Calculated properties

When ZrTi2Ru (space group P4mm) is calculated with hybrid DFT (HSE06), the θD^el is 417.5 K.
When rutile-type magnesium dihydride (under 1.5 GPa) is calculated with PET-OMAD-S (machine-learned potential) (remark: without LO-TO splitting), the maximum zone-center phonon frequency (no LO-TO splitting) is 1532 cm-1.
We ran DFT (r2SCAN) on MgHfZn2 (space group Fm-3m) and found that its average volume per atom is 17 Å^3/atom.
When AsAu2O8P (space group C2) is calculated with DFT (r2SCAN) (remark: doubtful: two programs disagree under PBEsol), the calculated direct gap Eg,dir is 2.325 eV.
When GeLaRh (space group P-6m2) is calculated with PET-OMat-S (machine-learned potential), the lowest zone-center optical phonon frequency (negative if imaginary) is 45.23 cm-1.
We ran DFT-PBEsol on ordered Cd0.4Zn0.6S0.6Se0.4 (space group R3m) and found that its E_f is -0.7 eV per atom.
We ran r2SCAN+rVV10 on CdRhRuSn (space group F-43m) and found that its E_f is -0.2 eV per atom.
When AgAu2Cu2Sn (space group P-4m2) is calculated with BEEF-vdW, the DOS within ~0.2 eV of EF is 0.391 states/eV per atom.